Calculated properties

## amorphous InGaZnO$_4$ with a low mass density of 5.24 g cm⁻³, O atom (bonded to 2 In, 1 Ga and 1 Zn; to 1 In, 1 Ga and 1 Zn without the defect; 2.72 Å from the defect) at an O vacancy (charge +2; the missing O was bonded to 1 In and 2 Zn; nearest metals Zn at 2.2 Å, In at 2.4 Å, Zn at 3.0 Å, Ga at 3.1 Å and Ga at 3.2 Å)
DFT (r2SCAN) results
remark: not checked against measurements; a learned potential made the glass; without the cell's charged background, about 0.2 eV higher per unit of positive charge; with the core hole its sign may differ
initial-state O 1s binding energy relative to the average for oxygen in the defect-free film: 0.92 eV
O 1s binding energy shift without final-state effects, relative to the same atom in the absence of the defect: 0.98 eV